Computed values

* wurtzite aluminum nitride (P6$_{3}$mc, #186), Mo dopant on an Al site (Mo$_{Al}$), charge 0, spin 1/2, about Cs symmetry, nucleus: Mo with 5 N at 1.98 to 2.63 Å, part of the defect and with the most spin: DD-PBE0 on HSE06 geometries (remark: transition-metal guests' couplings missed their lab check; the ground state is unsure; the orbital term is left out, and may be large) ⁹⁵Mo Fermi contact coupling 78.2 MHz, anisotropic ⁹⁵Mo hyperfine constant b (A∥ = a + 2b) 26.6 MHz